Computed values

The reaction EtSH → SEt* + H* (by S-H scission, opening one of the surface's Si-N bonds; EtSH = ethanethiol) on amorphous Si<sub>3</sub>N<sub>4</sub> with 4.3 NH<sub>2</sub> and 4.3 NH per 100 Å² of surface (slab cell with a surface area of 1.16 nm²) was studied in r2SCAN+rVV10 (remark: this method missed its lab check on barriers; its edge-sharing tetrahedra may be unusually reactive; one patch of a glass that a learned potential made; the slab has a lower form), where its activation energy E<sub>a</sub> referenced to the adsorbed state equals 0.73 eV and its apparent activation energy relative to the separated reactants equals 0.07 eV. Site-exchange disorder in intermetallic Ni<sub>2</sub>Al<sub>3</sub> (P-3m1, #164) (long-range order parameter S = 0.00, with 1 fully ordered and 0 fully disordered, static lattice, directionally averaged) was studied in LDA + Kubo-Greenwood on PBEsol geometries (remark: not checked against measurements; the lattice partly rebuilt itself on relaxing; a cell changed shape, which a film might not allow), where its electrical resistivity in the T → 0 limit equals 102 micro-ohm cm. The recoil ejection of SiCl from the surface of H-passivated Si(111) (one H per top-layer Si) after substitution of Cl for H at 7.8 nm⁻² (SiCl group with 3 Si–Si bonds to the solid and its Si at 2.06 Å below the outermost atom, launched as a whole with 8.435 eV along the outward normal, 1.15 nm² surface cell, T = 0 K, single trajectory) was studied in r2SCAN molecular dynamics, where its Δz(SiCl, t = 140.08 fs) equals 3.51 Å and its Δz(SiCl, t = 181.07 fs) equals 4.02 Å. Within HSE06 (partly with r2SCAN force constants) + T-matrix and Boltzmann transport, interstitial fluorine (F<sub>i</sub>) in InAs (indium arsenide) (q = -1, defect density 1×10²⁰ cm⁻³, without phonon-carrier scattering) (remark: the same calculation in r2SCAN missed its lab check on dopants that give free carriers; the defect's scattering is probably a little low) is found to have a phonon thermal conductivity at 200 K of 26.2 W/(m·K), a phonon thermal conductivity at 400 K of 13.8 W/(m·K) and a phonon thermal conductivity at 600 K of 9.16 W/(m·K). a single Na atom inserted into an amorphous SiCN:H network with 21 at.% H (Fermi level at the middle of the band gap) was studied in HSE06 on r2SCAN geometries (remark: not checked against measurements; the glass is a bond-switching model; the cell was lower at charge 0, which isn't counted; the guest binds to a flaw of the glass in some cells), where its minimum-energy charge state q equals 1 e. The etch step H(g) → H (on its neighbour Ge), with the surface's Ge-Ge parted (the first reaction of H• near the Ge-Ge back bond of (*Ge)2(*GeCl)GeCl) on Ge(100)-(2×1), with one Cl on each dimer atom (1.28 nm² cell) was studied in HSE06-D3(BJ)//r2SCAN+rVV10 (remark: not checked against measurements), where its adsorption energy E<sub>ads</sub> prior to reaction, with negative values for exothermic adsorption equals -0.02 eV and its energy of the product relative to the separated reactants equals -0.98 eV. 2H-MoSe2 (P63/mmc) with As on 1% of the Se sites (3.2×10²⁰ cm⁻³) (bulk layered crystal, periodic array of neutral dopants, at the undoped r2SCAN+rVV10 lattice, no spin-orbit coupling) was studied in TASK on r2SCAN+rVV10 geometries (remark: the same calculation in HSE06 missed its lab check), where its rigid-band optical effective mass of the undoped host along the c axis at the same hole density equals 1.13 m₀ and its rigid-band in-plane (⊥ c) optical effective mass of the undoped host at the same hole density equals 0.826 m₀. Magnéli phase Ti6O11 (P-1) was studied in RPBE//rev-vdW-DF2 (remark: not checked against measurements; has imaginary modes; its phonons are doubtful; open d shells are described poorly without a U; a lower electronic state may exist), where its harmonic-phonon reaction enthalpy for formation from solid Ti and O<sub>2</sub> gas (298 K, 1 bar) equals -2.792 eV atom⁻¹. the gas-phase reaction InH2 → InH + H was studied in a collision-limit estimate on ωB97M-V//PBE0-D3(BJ) (remark: not checked against measurements), where its upper limit of log10 k∞ (k∞ in s⁻¹) at 200 °C equals -1.0, its upper limit of log10 k∞ (k∞ in s⁻¹) at 300 °C equals 1.8 and its upper limit of log10 k∞ (k∞ in s⁻¹) at 400 °C equals 3.8. A Zn atom (bonded to 4 O; 3.10 Å from the defect) at an O vacancy (charge +2; the missing O was bonded to 2 In and 1 Zn; nearest metals In at 2.3 Å, In at 2.4 Å, Zn at 2.8 Å, In at 2.8 Å and In at 3.1 Å) in non-crystalline In–Ga–Zn oxide with [In]:[Ga]:[Zn] = 2:1:2 was studied in r2SCAN (remark: not checked against measurements; a learned potential made the glass; without the cell's charged background, about 0.2 eV higher per unit of positive charge; with the core hole its sign may differ), where its initial-state zinc 1s core-electron binding energy minus its mean value in the film without defects equals 0.13 eV and its initial-state zinc 1s core-electron binding energy minus that of the same atom without the defect equals 0.15 eV. Within HSE06, a vacancy of Ga next to a vacancy of O in InGaZnO4 (P2/m) (with its cations ordered, on the O site with 2 Ga + 2 Zn neighbours at a mean 2.03 Å, net spin 1 μB at charge +2 and 2 μB at charge +1, in a metastable form at charge +1) (remark: one charge is never the lowest (negative U); one charge would lose its carrier to a band; such values missed their lab check) is found to have a Franck–Condon relaxation energy in charge state +2 after a vertical transition from charge state +1 of 1.35 eV, a Huang–Rhys factor in charge state +2, starting from the geometry of charge state +1 of 52, an effective vibrational quantum ħΩ at charge +2 along the generalized coordinate Q between charge states +2 and +1 of 23 meV, an effective vibrational quantum ħΩ at charge +1 along the generalized coordinate Q between charge states +2 and +1 of 19 meV and an emission FWHM at 0 K for hole capture in charge state +1 of 0.51 eV. a slab model of the orthorhombic Pca21 Hf<sub>0.5</sub>Zr<sub>0.5</sub>O<sub>2</sub> (001) surface (free-standing, 6 cation layers) (polar axis c, Hf and Zr in alternate planes, at -1.5% biaxial strain, bare, faces named by its polarization as cut) was studied in r2SCAN+rVV10 (remark: not checked against measurements; the film left that phase as it relaxed, and what it became depends on the search), where its surface excess energy per unit area, averaged over both sides and referenced to the equally strained crystal equals 1.737 J m-2, its ΔE vs. unstrained bulk m-phase (P21/c) equals 526.6 meV per cation and its vacuum level offset ΔE<sub>vac</sub> (positive polar face minus negative polar face) equals 0.00 eV. Within PBE0-D3(BJ)//ωB97X-D3(BJ), the gas-phase dissociation EtCOOH → C2H5 + HOCO (parent molecule: propionic acid) (remark: not checked against measurements) is found to have a bond dissociation energy (BDE) at 0 K of 3.90 eV. Nb at the Σ5 (001) twist grain boundary in bcc Mo (one solute atom per 0.99 nm²) was studied in PBEsol (remark: only its sign in r2SCAN was checked against measurements), where its Δ(2γ_int) per solute atom in the Rice-Wang model, solute in the as-cleaved position (negative = embrittling) equals -0.03 eV. a wurtzite-phase Al<sub>0.75</sub>Sc<sub>0.25</sub>N (0001) layer between two grounded B-terminated ZrB<sub>2</sub> (0001) contacts (monodomain layer 8 cation planes thick, lower-fraction cation ordered into zigzag chains, abrupt junctions, ZrB<sub>2</sub> (AlB<sub>2</sub> prototype) strained to be commensurate with the layer) was studied in PBEsol on r2SCAN+rVV10 geometries (remark: the same calculation in r2SCAN+rVV10 missed its lab check; includes any change in the interface's bonding), where its ferroelectric modulation of the electron barrier height (polarisation away from minus towards the electrode) equals -1.11 eV. Within scalar-relativistic PBE0, the isolated neutral Ag–Pb diatomic system (pair energy minus the sum of the isolated-atom energies, lowest state found) (remark: not checked against measurements) is found to have an interaction potential at an internuclear distance of 0.4 Å of 8489.3 eV, an interaction potential at an internuclear distance of 0.45 Å of 5935.5 eV, an interaction potential at an internuclear distance of 0.5 Å of 4292.7 eV, an interaction potential at an internuclear distance of 0.6 Å of 2409.3 eV, an interaction potential at an internuclear distance of 0.7 Å of 1396.8 eV and an interaction potential at an internuclear distance of 0.8 Å of 830.8 eV. the gas-phase DEA reaction WOCl<sub>4</sub>(AsH<sub>3</sub>) + e⁻ → WOCl<sub>3</sub>(AsH<sub>3</sub>) + Cl⁻ was studied in r2SCAN-D4//ωB97X-D3(BJ) (remark: not checked against measurements), where its 0 K thermochemical threshold energy equals -0.78 eV. SiH2(NHtBu)2 adsorbed on bare rutile SnO2(110) (adsorbed as the whole molecule, 0.58 per square nanometre) was studied in r2SCAN+rVV10 (remark: not checked against measurements; depends on the slab's thickness; at best metastable, as a reacted form is lower in r2SCAN+rVV10), where its electronic adsorption energy ΔE<sub>ads</sub>, exothermic negative equals -2.61 eV. Within LDA, sodium- and aluminum-codoped wurtzite ZnO, with 16.7% and 16.7% of cation sites occupied, respectively (cell and ions relaxed to zero stress, single Zn<sub>32</sub>Na<sub>8</sub>Al<sub>8</sub>O<sub>48</sub> SQS cell) (remark: the same calculation in HSE06 missed its lab check) is found to have a computed E<sub>g</sub> (counting any defect levels) of 0.7 eV. The reaction HfCp(NMe2)3 → C11H22HfN3* + H* (by C-H scission; HfCp(NMe2)3 = (cyclopentadienyl)tris(dimethylamido)hafnium) at a full inhibitor layer of 1-octanethiol (bound by OctSH → C8H17S* + ½ H2; 6.1 per nm²) on bare Cu(111) (1.48 nm² cell) was studied in rev-vdW-DF2//r2SCAN+rVV10 (remark: not checked against measurements; a structure isn't fully relaxed; a surface atom is drawn up, over an unknown barrier; from a constrained structure, not a true saddle; its electronic state is in doubt), where its apparent activation energy relative to the separated reactants equals 4.15 eV, its activation energy E<sub>a</sub> referenced to the adsorbed state equals 4.61 eV and its change in transition-state energy on inhibition, inhibited minus uninhibited, most favourable site on each surface equals 4.49 eV. the reaction AlH2(EtCp)* → AlH2* + (EtCp)* on Al/Ir-terminated IrAl(110) was studied in harmonic transition-state theory on RPBE//rev-vdW-DF2 (remark: a bond is so stretched that an adsorbate may be little more than its pieces; the path may rise further; only an estimate, as no saddle converged), where its log10 of the reverse reaction rate per site in s⁻¹ at unit coverages and 300 °C equals 7.6. the gas-phase dissociative electron attachment e⁻ + AlCpH → AlH + Cp⁻ was studied in CCSD(T)//ωB97X-D3(BJ) (remark: not checked against measurements), where its 0 K thermochemical threshold energy equals 0.27 eV. Within HSE06 on r2SCAN geometries, an H atom (neighbours Zn at 1.72 Å (which has 4 O), Zn at 1.81 Å (5 O), In at 2.07 Å (5 O); nearest O at 2.43 and 2.49 Å) at interstitial H (charge -1; as H on metal; nearest metals Zn at 1.7 Å, Zn at 1.8 Å, In at 2.1 Å, In at 3.1 Å and In at 3.3 Å) in non-crystalline In–Ga–Zn oxide with [In]:[Ga]:[Zn] = 2:1:1 (remark: such values missed their lab check, which had only other elements; a learned potential made the glass; usually not the lowest form at this charge) is found to have a ²H NMR quadrupolar coupling parameter C_Q of -0.043 MHz and a η (EFG) of 0.19. A free-standing (001) slab, 0.84 nm thick, of NiSi (nickel monosilicide) (Pnma, #62) (12 atomic layers, Si termination top and bottom, bulk-truncated d<sub>12</sub>(Si–Ni) = 0.59 Å, ordered N adatoms (5.9 nm⁻²) on the top face only, 300 K, I ∥ [010]) was studied in PBEsol on rescaled r2SCAN geometries (remark: not checked against measurements; for the clean film: a slightly lower magnetic state may exist), where its ballistic conductance ratio G/G<sub>clean</sub> (same crystallographic direction) equals 1.08. Within r2SCAN+rVV10, a single Pt adatom on Pt(110)-(1×2), with missing rows (remark: this method missed its lab check on barriers; the program warned about an electronic state; the slab's magnetism may be an artefact) is found to have a ΔE<sub>hop</sub>, easy direction of 1.157 eV and an E<sub>d</sub> (hopping, second easiest direction) of 1.704 eV. A surface Al atom (bonded to 6 Ru and 4 Al, and to I and Hf of the adsorbate; 0.1 Å below the adsorbate-free surface's top heavy atom; one of 2 alike) beside intact adsorbed HfI4 on bare, unpassivated (110) RuAl (surface coverage 1.00 nm⁻²) was studied in PBEsol ΔSCF on r2SCAN+rVV10 geometries (remark: its lab check passed, but had no case like this; partly dissociated, with a bond stretched by over 18%), where its E<sub>B</sub>(Al 2p3/2) − E<sub>B</sub>(substrate Al 2p3/2) equals 0.42 eV. Within harmonic transition-state theory on RPBE//rev-vdW-DF2, the reaction cyclo[CH(SiH2)CHCHCHCH]* → cyclo[CH(SiH)CHCHCHCH]* + H* on Si-terminated TiSi(210) (axes b < c < a) is found to have a log10 of the forward rate constant in s⁻¹ at 200 °C of 10.9, a log10 of the forward rate constant in s⁻¹ at 300 °C of 11.3, a log10 of the forward rate constant in s⁻¹ at 400 °C of 11.7 and a log10 of the reverse reaction rate per site in s⁻¹ at unit coverages and 300 °C of 12.0. the gas-phase reaction TeMe2 → TeMe + Me was studied in a collision-limit estimate on r2SCAN-D4//PBE0-D3(BJ) (remark: not checked against measurements; spin-orbit coupling is treated only roughly), where its upper limit of log10 k∞ (k∞ in s⁻¹) at 200 °C equals -4.5, its upper limit of log10 k∞ (k∞ in s⁻¹) at 300 °C equals -0.7 and its upper limit of log10 k∞ (k∞ in s⁻¹) at 400 °C equals 2.0. Within LAK on r2SCAN geometries, a Zn atom (neighbours O at 1.99, 1.99, 2.07, 2.14 and 2.31 Å; H at 1.80 Å; nearest metal Zn at 2.50 Å; 1.8 Å from the defect) at interstitial H (charge 0; as H on metal; nearest metals Zn at 1.8 Å, Zn at 1.8 Å, Zn at 1.8 Å, In at 2.9 Å and Zn at 3.3 Å) in amorphous In-Ga-Zn oxide (In:Ga:Zn = 5:1:6) (remark: a learned potential made the glass; the structure isn't a minimum in HSE06; this form is never the stable one in HSE06) is found to have a s-projected atomic spin population (PAW sphere) of -0.007 electrons, a n<sub>p</sub>↑ − n<sub>p</sub>↓ within the atomic PAW sphere of -0.006 electrons and a local d spin magnetization in the PAW sphere of 0.050 electrons. Within r2SCAN, an In atom (neighbours O at 2.06, 2.06, 2.11 and 2.14 Å; nearest metal Zn at 3.19 Å; 2.31 Å from the defect) at an O vacancy (charge +2; the missing O was bonded to 2 In and 1 Ga; nearest metals In at 2.3 Å, In at 2.4 Å, Ga at 2.6 Å, Zn at 3.4 Å and Ga at 3.5 Å) in amorphous In-Ga-Zn oxide (In:Ga:Zn = 3:1:2) (remark: not checked against measurements; a learned potential made the glass; without the cell's charged background, about 0.2 eV higher per unit of positive charge; with the core hole its sign may differ) is found to have an initial-state indium 1s core-electron binding energy minus its mean value in the film without defects of 0.97 eV and an initial-state indium 1s core-electron binding energy minus that of the same atom without the defect of 0.61 eV. Within rev-vdW-DF2, adsorbed SiClCH3 on Ru(0001) is found to have a net atoms-in-molecules (AIM) charge of the adsorbate of 0.23 e, a Δφ on adsorption at 1.02 nm² per adsorbate of -0.41 eV and a maximum harmonic vibrational wavenumber of the adsorbate of 3030 cm-1. Within r2SCAN+rVV10, SiH4 adsorbed on chlorinated rutile TiO2(110), with 2.6 terminal Cl and 2.6 bridging Cl per nm² (coverage 0.87 per nm², intact) (remark: at best metastable, as a reacted form is lower in r2SCAN+rVV10) is found to have a surface deformation energy of 0.04 eV, a ΔE<sub>def</sub> of the adsorbate of 0.02 eV, an adsorbate-surface interaction energy E<sub>int</sub> at the adsorbed geometry of -0.62 eV, a ΔE<sub>c</sub>,nl on adsorption (nonlocal dispersion term) of -0.25 eV, an adsorption-induced change in zero-point energy of 0.06 eV and a maximum harmonic frequency of the adsorbate of 2283 cm-1.